Relaxed structures from a DFT study of these cases:
- N on Si's site with added H near the interface of Si3N4 on Si(001)
- N on Si's site near the interface of Si3N4 on Si(001)

They can include metastable forms and reference structures, such as a clean host or a free molecule. Learned potentials proposed many of the starting structures, and made any amorphous part.

A periodic cell (H18N73Si162, charge +1), relaxed in r2SCAN:
253
Lattice="11.5491 0 0 0 11.5491 0 0.5542 0.4135 28.1478" pbc="T T T"
N 6.838 3.529 0.027
Si 6.563 8.953 0.033
N 11.387 5.047 0.105
N 6.55 10.639 0.12
H 0.059 6.022 0.272
N 4.02 3.965 0.45
N 4.148 0.24 0.561
Si 9.715 0.45 0.795
Si 9.74 8.46 0.928
Si 9.913 4.548 0.989
Si 2.466 3.477 1.14
Si 5.619 3.798 1.21
Si 2.542 11.526 1.225
Si 2.822 7.706 1.336
Si 5.634 11.412 1.404
Si 5.222 7.82 1.546
Si 9.971 2.347 2.227
Si 2.122 5.649 2.363
Si 9.772 6.375 2.387
Si 5.886 5.79 2.521
Si 9.65 10.172 2.476
Si 5.986 1.906 2.574
Si 2.172 9.626 2.571
Si 2.268 1.802 2.698
Si 5.72 9.665 2.926
Si 8.037 2.118 3.728
Si 0.18 6.011 3.727
Si 0.206 2.106 3.802
Si 7.881 6.005 3.789
Si 0.111 9.837 3.777
Si 3.97 5.731 3.902
Si 7.837 9.797 3.947
Si 4.146 1.889 4.058
Si 3.848 9.691 4.224
Si 7.945 4.02 5.135
Si 0.191 4.051 5.142
Si 0.181 0.173 5.21
Si 7.91 0.213 5.23
Si 0.18 7.877 5.166
Si 4.057 3.878 5.313
Si 3.961 7.652 5.333
Si 7.861 7.837 5.259
Si 4.016 11.623 5.499
Si 9.823 0.11 6.619
Si 2.083 3.96 6.591
Si 6.032 3.957 6.574
Si 9.837 3.972 6.556
Si 2.039 7.78 6.638
Si 5.942 7.766 6.626
Si 9.82 7.794 6.576
Si 2.033 0.134 6.709
Si 6.027 0.113 6.69
Si 2.071 2.076 8.019
Si 5.988 2.066 7.995
Si 9.825 2.053 7.974
Si 5.995 5.841 7.986
Si 2.086 5.857 7.989
Si 9.835 5.87 7.957
Si 2.095 9.696 8.002
Si 5.985 9.685 7.993
Si 9.823 9.698 7.981
Si 4.04 2.042 9.343
Si 7.923 5.849 9.345
Si 4.042 5.85 9.322
Si 4.045 9.679 9.342
Si 7.896 2.042 9.36
Si 11.727 2.045 9.392
Si 0.188 5.842 9.359
Si 0.195 9.658 9.378
Si 7.894 9.653 9.364
Si 4.052 3.952 10.728
Si 4.069 7.739 10.728
Si 0.22 11.614 10.684
Si 4.04 11.617 10.664
Si 7.842 11.621 10.663
Si 0.214 3.963 10.772
Si 7.922 3.954 10.757
Si 0.218 7.723 10.77
Si 7.9 7.726 10.758
Si 9.798 11.622 11.936
Si 2.149 3.942 12.137
Si 5.973 3.976 12.097
Si 9.863 3.975 12.138
Si 2.172 7.683 12.129
Si 5.968 7.699 12.148
Si 9.828 7.724 12.115
Si 2.152 11.578 12.06
Si 5.922 11.586 12.068
Si 9.844 1.929 13.339
Si 9.743 9.743 13.303
Si 2.201 1.945 13.421
Si 5.947 2.01 13.353
Si 2.139 9.63 13.425
Si 5.952 9.644 13.464
Si 2.24 5.795 13.621
Si 5.944 5.806 13.626
Si 9.826 5.851 13.592
Si 7.904 1.945 14.593
Si 11.649 9.702 14.607
Si 11.78 1.972 14.651
Si 7.925 9.693 14.75
Si 4.099 2.078 14.808
Si 11.819 5.786 14.904
Si 4.03 9.576 14.88
Si 7.887 5.793 14.982
Si 4.096 5.755 15.201
Si 11.787 7.872 15.994
Si 3.989 11.639 15.987
Si 8.003 11.673 16.019
Si 7.889 3.684 16.117
Si 11.697 3.757 16.1
Si 7.98 7.831 16.199
N 2.239 11.589 16.25
Si 4.202 7.792 16.536
Si 1.453 9.96 16.513
Si 4.018 3.68 16.609
Si 9.811 3.156 17.347
H 9.885 9.749 17.25
Si 0.99 0.609 17.35
Si 9.92 0.689 17.379
Si 9.925 8.251 17.402
Si 6.05 11.641 17.43
Si 6.2 8.441 17.584
Si 6.189 3.162 17.681
Si 1.773 3.419 17.746
N 3.465 7.509 18.137
N 1.068 10.6 18.109
H 0.734 7.745 18.222
N 6.186 10.087 18.217
N 6.292 1.504 18.486
N 1.318 1.847 18.477
N 9.822 4.064 18.893
N 1.335 4.647 18.916
N 6.09 7.364 18.943
N 6.677 4.291 18.953
Si 1.98 7.735 18.968
H 6.878 10.117 18.982
N 4.113 5.162 19.402
Si 4.539 6.852 19.399
H 6.914 7.079 19.455
Si 9.928 11.098 19.622
Si 8.243 4.074 19.691
Si 9.789 8.676 19.747
Si 11.35 4.373 19.77
Si 1.148 10.27 19.799
N 2.304 9.099 20.026
N 11.069 9.803 20.045
Si 0.663 1.481 20.118
Si 2.503 5.145 20.135
N 8.626 10.05 20.114
Si 6.425 1.698 20.24
Si 5.398 4.316 20.193
N 10.576 0.921 20.362
N 1.884 6.723 20.352
H 9.907 1.684 20.452
N 7.848 2.618 20.636
N 5.111 2.734 20.697
N 0.459 3.042 20.672
N 1.547 11.668 20.787
H 3.968 10.374 20.873
N 9.111 7.737 21.024
N 8.388 5.053 21.11
N 4.273 7.271 21.145
H 5.979 8.637 21.192
N 10.983 5.207 21.277
Si 2.71 7.977 21.271
N 5.999 0.609 21.534
Si 8.235 9.217 21.636
N 2.969 4.61 21.741
N 5.749 5.123 21.687
H 6.542 5.751 21.698
Si 9.561 6.181 21.721
N 6.526 9.256 21.79
N 3.953 10.532 21.884
Si 8.283 3.604 22.021
Si 11.231 3.605 22.062
Si 4.883 1.852 22.164
Si 4.268 5.817 22.19
Si 2.623 11.621 22.201
N 3.153 1.717 22.313
Si 5.657 10.641 22.322
N 9.79 2.861 22.41
H 11.433 8.84 22.398
Si 2.482 3.26 22.762
H 10.99 11.613 22.789
N 11.222 7.999 22.925
N 2.314 8.26 22.853
N 0.817 3.141 23.205
N 8.916 9.563 23.231
N 9.279 6.421 23.452
N 7.961 3.822 23.731
Si 1.085 7.519 23.741
N 5.423 2.076 23.819
Si 9.784 8.104 23.816
N 2.076 10.965 23.754
N 10.864 11.555 23.8
N 8.214 0.987 23.861
Si 9.107 2.451 23.924
N 4.195 6.065 23.899
N 1.359 5.893 24.023
N 6.031 10.883 24.019
H 4.372 7.96 24.209
Si 2.634 9.35 24.157
Si 9.204 11.111 24.175
N 3.095 3.636 24.302
Si 6.579 0.933 24.457
Si 8.367 5.336 24.505
H 0.58 5.416 24.472
N 4.251 8.901 24.581
Si 2.804 5.299 24.723
Si 11.993 2.821 24.825
Si 0.779 11.611 24.753
N 7.029 6.33 24.889
Si 4.437 2.86 25.044
Si 5.465 5.708 25.005
N 10.291 2.553 25.076
N 1.379 8.52 25.141
Si 5.507 9.805 25.263
N 1.285 1.552 25.519
N 10.101 8.435 25.518
N 5.209 4.202 25.768
N 11.943 4.171 25.873
N 8.799 10.863 25.852
N 9.094 4.896 26.032
N 11.905 10.752 26.117
N 6.569 1.046 26.2
Si 11.68 9.07 26.181
N 3.91 1.785 26.297
Si 10.316 3.764 26.256
N 6.972 8.861 26.276
Si 8.818 9.246 26.337
Si 6.757 7.103 26.449
N 2.792 5.395 26.469
N 4.717 10.613 26.507
N 5.167 6.578 26.562
Si 2.293 1.756 26.932
Si 7.992 0.406 27.036
Si 5.017 0.672 26.984
H 3.982 10.091 26.966
Si 4.421 5.112 27.06
Si 1.404 4.624 27.151
H 10.313 3.273 27.634
Si 8.56 5.088 27.697
N 7.768 6.59 27.699
Si 12.003 11.082 27.801
N 9.033 1.336 27.909
N 2.04 3.221 27.925
N 8.85 9.005 28.044
N 11.619 9.244 27.966
N 2.033 11.911 27.98
H 7.74 2.978 28.121
H 8.37 7.314 28.08
H 2.989 8.285 28.052

A periodic cell (H18N73Si162, charge +1), relaxed in r2SCAN:
253
Lattice="11.5491 0 0 0 11.5491 0 0.5542 0.4135 28.1478" pbc="T T T"
N 6.849 3.532 0.024
Si 6.552 8.952 0.036
N 11.393 5.031 0.093
N 6.544 10.64 0.116
H 0.088 6.001 0.258
N 4.028 3.944 0.453
N 4.15 0.23 0.569
Si 9.71 0.46 0.784
Si 9.72 8.471 0.948
Si 9.915 4.561 0.981
Si 2.473 3.462 1.14
Si 5.63 3.801 1.209
Si 2.542 11.521 1.233
Si 2.822 7.717 1.34
Si 5.639 11.417 1.408
Si 5.217 7.83 1.552
Si 9.969 2.366 2.217
Si 2.133 5.658 2.362
Si 9.776 6.391 2.381
Si 5.89 5.803 2.518
Si 9.643 10.198 2.477
Si 5.992 1.919 2.578
Si 2.174 9.633 2.583
Si 2.275 1.808 2.708
Si 5.726 9.677 2.931
Si 8.041 2.155 3.73
Si 0.191 6.048 3.713
Si 0.208 2.142 3.792
Si 7.884 6.041 3.784
Si 0.109 9.87 3.771
Si 3.98 5.761 3.91
Si 7.84 9.835 3.954
Si 4.155 1.927 4.068
Si 3.855 9.721 4.23
Si 0.202 4.099 5.124
Si 7.95 4.068 5.135
Si 0.183 0.212 5.195
Si 7.913 0.255 5.229
Si 0.184 7.915 5.158
Si 4.075 3.92 5.333
Si 3.973 7.689 5.345
Si 7.87 7.875 5.258
Si 4.024 0.11 5.501
Si 9.853 4.041 6.536
Si 9.832 0.162 6.605
Si 2.083 4.019 6.586
Si 6.055 4.02 6.603
Si 2.039 7.832 6.635
Si 5.959 7.82 6.636
Si 9.83 7.843 6.575
Si 2.03 0.186 6.694
Si 6.036 0.166 6.691
Si 9.849 2.125 7.928
Si 2.065 2.13 8
Si 6.016 2.113 8.003
Si 2.082 5.919 7.99
Si 6.019 5.92 8.022
Si 9.851 5.928 7.964
Si 6.005 9.746 8.001
Si 2.09 9.757 7.99
Si 9.839 9.757 7.968
Si 4.038 2.122 9.305
Si 7.958 2.106 9.336
Si 4.035 5.935 9.323
Si 4.044 9.757 9.32
Si 11.719 2.118 9.371
Si 0.192 5.915 9.38
Si 7.96 5.93 9.383
Si 0.197 9.735 9.38
Si 7.926 9.729 9.366
Si 4.046 0.16 10.618
Si 4.023 4.025 10.698
Si 7.937 3.997 10.748
Si 4.052 7.839 10.723
Si 7.975 11.703 10.659
Si 11.754 11.704 10.673
Si 11.746 4.022 10.766
Si 0.217 7.814 10.783
Si 7.976 7.838 10.795
Si 5.994 0.191 11.922
Si 5.948 4.034 12.042
Si 2.144 11.72 12.005
Si 2.137 4.017 12.123
Si 9.847 3.998 12.14
Si 5.984 7.776 12.085
Si 9.876 11.636 12.074
Si 2.154 7.817 12.157
Si 9.897 7.868 12.225
Si 6.16 9.817 13.226
Si 5.926 2.074 13.324
Si 2.156 2.048 13.422
Si 9.893 2.001 13.398
Si 2.158 9.84 13.399
Si 5.911 5.86 13.541
Si 9.784 5.9 13.543
Si 2.175 5.886 13.585
Si 10.047 9.836 13.615
Si 4.212 9.882 14.484
Si 7.877 2.004 14.567
Si 7.975 9.718 14.712
Si 11.809 1.915 14.795
Si 4.042 2.159 14.837
Si 7.821 5.834 14.91
Si 11.732 5.868 14.855
Si 4.062 5.835 15.089
Si 0.513 9.812 15.119
Si 4.213 8.107 15.917
Si 4.35 11.695 15.911
Si 7.905 11.7 15.94
Si 7.808 3.75 16.084
Si 11.622 3.853 16.053
Si 7.814 7.843 16.153
Si 11.826 7.76 16.208
Si 3.953 3.764 16.626
N 1.142 10.742 16.648
Si 0.335 0.731 16.898
H 9.741 9.774 17.057
Si 2.342 8.429 17.197
Si 9.716 3.218 17.31
Si 9.781 8.289 17.305
Si 9.578 0.776 17.464
Si 5.95 8.477 17.468
Si 6.08 11.648 17.472
Si 6.134 3.203 17.664
Si 1.647 3.379 17.686
N 1.758 10.013 17.81
N 1.036 1.721 18.229
N 6.115 10.075 18.215
N 6.276 1.524 18.475
N 2.822 7.372 18.469
N 5.699 7.317 18.725
H 6.415 6.599 18.795
H 11.615 7.266 18.839
N 9.759 4.072 18.876
N 1.287 4.576 18.942
N 6.616 4.323 18.954
H 6.808 10.014 18.974
N 3.992 5.087 19.427
Si 4.206 6.808 19.376
Si 1.395 7.381 19.454
N 11.046 9.95 19.471
Si 9.814 11.186 19.524
Si 9.773 8.729 19.62
Si 1.196 10.186 19.55
Si 8.191 4.086 19.692
Si 11.289 4.284 19.762
Si 0.615 1.383 19.972
N 8.658 10.053 20.145
Si 6.406 1.684 20.24
Si 5.33 4.29 20.198
Si 2.431 4.954 20.253
N 1.766 8.841 20.343
N 10.566 0.847 20.411
N 7.803 2.631 20.631
N 0.446 2.934 20.627
N 1.626 11.595 20.553
H 9.958 1.618 20.677
N 5.079 2.692 20.692
N 1.73 6.426 20.778
H 4.012 10.28 20.801
N 9.25 7.755 20.977
N 8.362 5.061 21.106
N 4.161 7.196 21.14
H 6.035 8.579 21.139
N 10.937 5.09 21.275
Si 2.598 7.827 21.441
N 5.973 0.554 21.506
H 6.495 5.77 21.613
Si 8.285 9.182 21.622
N 5.737 5.101 21.668
Si 9.576 6.16 21.691
N 3.036 4.416 21.794
N 6.56 9.191 21.763
N 3.947 10.412 21.812
Si 11.227 3.5 22.038
Si 8.27 3.603 22.015
Si 4.85 1.785 22.15
Si 2.599 11.495 22.102
Si 4.248 5.736 22.2
N 3.127 1.587 22.313
Si 5.656 10.567 22.289
N 9.76 2.802 22.389
H 11.539 8.827 22.502
Si 2.478 3.123 22.809
H 10.967 11.61 22.78
N 11.271 7.984 22.999
N 2.372 8.135 23.027
N 0.799 3.046 23.201
N 8.929 9.534 23.23
N 9.278 6.418 23.424
N 7.964 3.811 23.723
N 2.041 10.87 23.702
N 8.197 0.95 23.847
N 5.406 2.033 23.801
Si 9.799 8.086 23.826
N 10.854 11.537 23.792
Si 9.084 2.418 23.912
N 4.188 5.98 23.904
Si 1.09 7.45 23.862
N 6.017 10.833 23.993
N 1.341 5.81 24.06
H 4.382 7.933 24.233
Si 2.633 9.291 24.244
Si 9.199 11.084 24.169
N 3.067 3.544 24.344
Si 6.561 0.887 24.434
H 0.571 5.313 24.5
Si 8.372 5.332 24.487
N 4.261 8.857 24.642
Si 2.8 5.218 24.73
Si 0.778 11.56 24.732
Si 11.971 2.756 24.83
N 7.023 6.31 24.878
Si 5.47 5.659 25.003
N 10.264 2.519 25.072
Si 4.443 2.808 25.054
N 1.387 8.458 25.254
Si 5.523 9.776 25.275
N 1.285 1.496 25.513
N 10.089 8.407 25.54
N 5.217 4.153 25.769
N 8.796 10.842 25.848
N 11.935 4.099 25.888
N 9.102 4.896 26.014
N 11.9 10.723 26.113
N 6.561 1.012 26.178
Si 10.297 3.735 26.247
Si 11.661 9.046 26.225
N 3.911 1.743 26.305
N 6.965 8.845 26.277
Si 8.809 9.229 26.345
Si 6.75 7.082 26.439
N 2.795 5.343 26.471
N 4.724 10.586 26.515
N 5.169 6.534 26.556
Si 2.292 1.722 26.93
Si 5.021 0.641 26.993
H 3.997 10.055 26.976
Si 7.988 11.943 27.024
Si 4.425 5.072 27.058
Si 1.403 4.581 27.153
H 10.258 3.267 27.631
Si 8.57 5.09 27.683
N 7.769 6.586 27.687
Si 11.994 11.08 27.797
N 9.022 1.331 27.897
N 2.044 3.187 27.933
N 11.599 9.253 27.995
N 2.031 11.888 27.988
H 7.747 2.979 28.119
H 8.363 7.316 28.07
H 2.987 8.306 28.058
N 8.836 9.003 28.055

A periodic cell (H18N73Si162, charge +1), relaxed in r2SCAN:
253
Lattice="11.5491 0 0 0 11.5491 0 0.5542 0.4135 28.1478" pbc="T T T"
N 6.862 3.539 0.026
Si 6.564 8.958 0.038
N 11.404 5.04 0.103
N 6.556 10.646 0.122
H 0.097 6.009 0.27
N 4.038 3.95 0.462
N 4.158 0.231 0.575
Si 9.72 0.463 0.791
Si 9.921 4.568 0.982
Si 9.728 8.478 0.954
Si 2.483 3.467 1.145
Si 5.642 3.805 1.211
Si 2.55 11.523 1.237
Si 2.824 7.722 1.334
Si 5.646 11.418 1.412
Si 5.221 7.835 1.547
Si 9.974 2.371 2.217
Si 2.134 5.663 2.356
Si 9.777 6.398 2.38
Si 5.893 5.809 2.514
Si 9.646 10.202 2.483
Si 5.997 1.92 2.575
Si 2.175 9.634 2.583
Si 2.276 1.809 2.707
Si 5.726 9.677 2.932
Si 8.044 2.153 3.724
Si 0.191 6.047 3.71
Si 0.208 2.139 3.791
Si 7.884 6.044 3.778
Si 0.109 9.866 3.776
Si 3.98 5.764 3.901
Si 7.838 9.834 3.954
Si 4.157 1.924 4.061
Si 3.854 9.719 4.231
Si 0.195 4.097 5.119
Si 7.944 4.068 5.121
Si 0.177 0.21 5.197
Si 7.907 0.257 5.224
Si 0.177 7.908 5.161
Si 4.064 3.919 5.315
Si 3.968 7.684 5.343
Si 7.864 7.873 5.255
Si 4.019 0.111 5.498
Si 9.841 4.035 6.525
Si 9.822 0.159 6.603
Si 2.078 4.012 6.574
Si 6.044 4.013 6.576
Si 2.034 7.821 6.634
Si 5.955 7.813 6.632
Si 9.817 7.832 6.575
Si 2.026 0.183 6.692
Si 6.029 0.169 6.686
Si 9.828 2.126 7.923
Si 2.057 2.131 7.994
Si 6 2.125 7.988
Si 2.071 5.903 7.985
Si 6.004 5.9 8
Si 9.821 5.912 7.96
Si 2.083 9.749 7.983
Si 5.992 9.745 7.988
Si 9.817 9.75 7.96
Si 4.03 2.126 9.298
Si 7.932 2.116 9.328
Si 4.033 5.91 9.309
Si 4.036 9.754 9.312
Si 11.703 2.121 9.354
Si 7.926 5.881 9.383
Si 11.72 5.885 9.359
Si 7.904 9.727 9.359
Si 11.73 9.723 9.357
Si 4.041 0.163 10.603
Si 7.919 0.17 10.635
Si 11.735 11.699 10.635
Si 4.026 4.02 10.707
Si 4.054 7.82 10.694
Si 11.738 7.792 10.745
Si 7.914 3.971 10.798
Si 11.727 4.012 10.773
Si 7.891 7.804 10.751
Si 5.969 0.184 11.94
Si 2.124 0.192 11.956
Si 9.837 11.672 11.999
Si 2.128 4.023 12.11
Si 5.921 3.978 12.105
Si 2.14 7.76 12.089
Si 5.947 7.77 12.11
Si 9.823 7.764 12.121
Si 9.852 3.96 12.186
Si 2.158 9.818 13.278
Si 6.039 9.819 13.263
Si 5.86 2.015 13.414
Si 2.167 2.062 13.399
Si 9.81 9.783 13.387
Si 9.904 1.952 13.453
Si 5.9 5.841 13.563
Si 2.165 5.889 13.587
Si 9.782 5.893 13.573
Si 4.111 9.903 14.538
Si 7.865 1.954 14.586
Si 11.804 9.56 14.565
Si 7.885 9.715 14.716
Si 0.337 1.942 14.822
Si 3.956 2.025 14.919
Si 7.818 5.804 14.94
Si 11.745 5.944 14.892
Si 4.048 5.812 15.099
Si 4.2 8.089 15.907
Si 7.858 11.677 16
Si 7.83 3.699 16.101
Si 11.654 3.902 16.055
Si 7.813 7.834 16.159
Si 11.853 7.939 16.22
Si 3.768 11.562 16.197
Si 3.94 3.737 16.613
Si 0.677 0.744 16.915
N 2.103 11.169 16.929
H 9.685 9.818 17.072
Si 9.78 3.169 17.294
Si 9.774 8.333 17.304
Si 2.42 8.543 17.271
Si 9.766 0.668 17.361
Si 5.93 11.628 17.446
Si 5.935 8.466 17.467
Si 6.127 3.179 17.664
Si 1.673 3.456 17.711
N 2.16 10.164 18.008
N 6.047 10.057 18.22
N 1.076 1.836 18.287
N 6.233 1.505 18.472
N 2.808 7.378 18.485
H 6.369 6.532 18.716
N 5.694 7.293 18.715
N 9.783 4.025 18.87
N 6.617 4.314 18.944
H 11.623 7.292 18.858
H 6.776 10.027 18.945
N 1.287 4.639 18.959
N 3.991 5.092 19.444
Si 4.202 6.81 19.388
N 11.163 9.955 19.421
Si 1.4 7.395 19.492
Si 9.921 11.191 19.477
Si 9.86 8.747 19.617
Si 1.313 10.241 19.619
Si 8.202 4.075 19.672
Si 11.3 4.296 19.77
Si 0.663 1.434 20
N 8.764 10.08 20.133
Si 6.401 1.686 20.233
Si 5.34 4.297 20.201
Si 2.433 4.968 20.282
N 10.616 0.868 20.385
N 1.778 8.847 20.393
H 9.982 1.619 20.647
N 7.81 2.629 20.618
N 1.663 11.646 20.617
N 5.086 2.704 20.705
N 0.49 2.978 20.659
N 1.741 6.44 20.814
H 4.029 10.303 20.823
N 9.298 7.774 20.966
N 8.377 5.066 21.079
H 6.097 8.629 21.088
N 4.181 7.202 21.153
N 10.943 5.11 21.279
N 5.99 0.573 21.52
Si 2.623 7.832 21.472
H 6.507 5.788 21.6
Si 8.342 9.217 21.599
N 5.759 5.108 21.67
Si 9.581 6.173 21.679
N 6.613 9.233 21.727
N 3.054 4.429 21.817
N 3.975 10.426 21.837
Si 8.283 3.611 21.997
Si 11.243 3.53 22.055
Si 2.637 11.52 22.149
Si 4.876 1.807 22.169
Si 4.271 5.742 22.21
Si 5.689 10.583 22.291
N 3.158 1.609 22.355
N 9.777 2.812 22.379
H 11.569 8.836 22.512
Si 2.495 3.14 22.833
H 10.995 11.624 22.787
N 11.297 7.999 23.017
N 2.399 8.143 23.056
N 0.814 3.068 23.219
N 8.959 9.553 23.224
N 9.281 6.438 23.411
N 7.981 3.828 23.709
N 2.07 10.881 23.734
N 5.433 2.05 23.819
Si 9.816 8.101 23.823
N 10.878 11.554 23.798
N 8.216 0.964 23.851
Si 9.099 2.435 23.904
N 4.208 5.987 23.914
Si 1.11 7.463 23.883
N 6.045 10.84 23.998
N 1.357 5.823 24.078
H 4.408 7.943 24.239
Si 9.221 11.099 24.171
Si 2.658 9.299 24.271
Si 6.583 0.897 24.443
N 3.083 3.558 24.367
H 0.589 5.326 24.522
Si 8.383 5.348 24.478
Si 2.818 5.232 24.744
N 4.287 8.861 24.659
Si 0.794 11.571 24.747
Si 11.982 2.769 24.842
N 7.036 6.323 24.883
Si 5.486 5.668 25.015
N 10.274 2.536 25.069
Si 4.461 2.819 25.069
N 1.407 8.469 25.278
Si 5.548 9.786 25.281
N 1.295 1.508 25.526
N 10.101 8.414 25.542
N 5.234 4.164 25.786
N 8.81 10.852 25.849
N 11.944 4.111 25.901
N 9.11 4.91 26.009
N 11.903 10.734 26.123
N 6.576 1.02 26.187
Si 10.303 3.749 26.247
Si 11.672 9.056 26.235
N 3.925 1.751 26.315
N 6.982 8.855 26.28
Si 8.823 9.239 26.347
Si 6.765 7.093 26.444
N 2.808 5.358 26.486
N 4.741 10.595 26.517
N 5.185 6.544 26.568
Si 2.305 1.732 26.938
Si 8.002 0.4 27.03
Si 5.035 0.648 26.999
H 4.018 10.059 26.98
Si 4.438 5.084 27.07
Si 1.415 4.592 27.162
H 10.25 3.273 27.627
Si 8.58 5.098 27.681
N 7.782 6.596 27.692
Si 12.003 11.087 27.806
N 9.035 1.336 27.904
N 2.055 3.196 27.939
N 11.61 9.26 28.004
N 2.04 11.894 27.992
H 7.76 2.986 28.119
H 8.381 7.324 28.073
H 2.989 8.313 28.053
N 8.849 9.011 28.057
